First-principles data

## missing oxygen atom with 2 added fluorine atoms near the Si(001)/Si₄O₅N₂ interface, 1.5 Å into the a-Si₄O₅N₂ from interface 1
HSE06 results
remark: one site in one model; not checked against measurements
passivation reaction energy referenced to molecular F₂ (E_F at Si mid-gap, negative = exothermic): -8.34 eV
passivation reaction energy (negative if exothermic) from 2 HF, releasing H2 (Fermi level at mid-gap of Si): -2.53 eV